ordered Ga0.25Al0.75N (space group Pm) by r2SCAN meta-GGA (remark: no self-trapped carrier was found) → STH binding energy 0.00 eV